(001) TiTa3B4 surface (Pmm2, no. 25) | PET-MAD | adsorption energy of whole H2O by a learned potential, which relaxed the structures -0.95 eV
(110) B2 zirconium cobalt surface (Pm-3m, no. 221) | PET-MAD | adsorption energy of whole H2O by a learned potential, which relaxed the structures -1.06 eV
(110) Fe3PdAs8 surface (P2/m, no. 10) | PET-MAD | adsorption energy of whole H2O by a learned potential, which relaxed the structures -0.45 eV
(11-20) hexagonal yttrium indium oxide surface (P6_3cm, no. 185) | PET-MAD | adsorption energy of whole H2O by a learned potential, which relaxed the structures -1.10 eV
palladium (Pd), (111) face | PET-MAD | adsorption energy of whole H2O by a learned potential, which relaxed the structures -0.49 eV